compound  space group  method  cell volume per atom [A^3/atom]
NbTaO₄  Cmmm  PET-OMat-S (machine-learned potential)  12.2